Calculations on the reaction Al(dmap)Cl2* → Al(dmap)Cl* + Cl* on Al/Ni-terminated NiAl(110) (dmap: 1-dimethylamino-2-propoxide) with harmonic transition-state theory on r2SCAN+rVV10//rev-vdW-DF2 (remark: the same calculation in rev-vdW-DF2 missed its lab check on barriers; an adsorbate has partly split; the saddle has no imaginary mode on a rigid slab) yield a log10 k_f(200 °C) in s⁻¹ of 12.5, a log10 k_f(300 °C) in s⁻¹ of 12.5 and a log10 k_f(400 °C) in s⁻¹ of 12.5.
Calculations on the reaction acac* + NH3* → Hacac* + NH2* on Pt(111) (Hacac: acetylacetone (enol), acac: acetylacetonate) with harmonic transition-state theory on r2SCAN+rVV10//rev-vdW-DF2 (remark: the same calculation in rev-vdW-DF2 missed its lab check on barriers; the barrier may be too low, as DFT didn't follow the whole path) yield a log₁₀(k_1/s⁻¹), forward step, per site with θ = 1 for each adsorbed reactant, T = 200 °C of 2.0, a log₁₀(k_1/s⁻¹), forward step, per site with θ = 1 for each adsorbed reactant, T = 300 °C of 3.7, a log₁₀(k_1/s⁻¹), forward step, per site with θ = 1 for each adsorbed reactant, T = 400 °C of 5.0 and a log10 of the backward rate constant in site⁻¹ s⁻¹ at 300 °C and unit coverages of 7.4.